DFT results

amorphous oxide of In and Zn in the atomic ratio 5:1, O atom (neighbours In at 2.14 Å (which has 5 O), In at 2.18 Å (6 O), In at 2.18 Å (6 O), In at 2.37 Å (6 O); 3.35 Å from the defect) at an O vacancy (charge +2; the missing O was bonded to 2 In and 1 Zn; nearest metals Zn at 2.1 Å, In at 2.5 Å, In at 2.5 Å, Zn at 2.6 Å and In at 3.4 Å) / r2SCAN with a full core hole (remark: such values missed their lab check; a learned potential made the glass) / shift of the onset of the O K-edge absorption (relative to the same atom without the defect) -0.04 eV / shift of the centroid of the O K-edge absorption (relative to the same atom without the defect) -0.19 eV
freestanding (100)-oriented film of rocksalt GaN (Fm-3m, 8 cation layers thick), 2×2 cell, with 3 H2O taken up on each face per 36 Å² cell / LDA on r2SCAN+rVV10 geometries (remark: not checked against measurements) / energy of the crystal that it was cut from relative to the bulk wurtzite (P63mc) phase 872.5 meV per cation
cubic Mo<sub>3</sub>Al [Pm-3n], freestanding 1.18 nm (100) film, 9 atomic layers, both faces Al/Mo-terminated / PBEsol on rescaled r2SCAN geometries / density of states at the Fermi level 0.752 states/(eV atom)
MoI<sub>4</sub>···SiCl<sub>2</sub> reactant complex on the gas-phase insertion pathway to Mo(SiCl<sub>2</sub>I)I<sub>3</sub>, triplet / PW6B95-D3(BJ)//ωB97X-D3(BJ) (remark: not checked against measurements) / enthalpy at 298 K relative to the separated reactants -41.8 kJ/mol